Computed values

r2SCAN+rVV10 on rescaled r2SCAN geometries predicts that Ar in an interstitial position in Ta (tantalum metal) [Im-3m] (argon pressure of 1 bar, provided no compound is formed) (remark: not checked against measurements) has a log10 of the solubility in Ar atoms per host atom (100 °C) of -121.2, a log10 of the solubility in Ar atoms per host atom (400 °C) of -70.1 and a log10 of the solubility in Ar atoms per host atom (800 °C) of -46.4.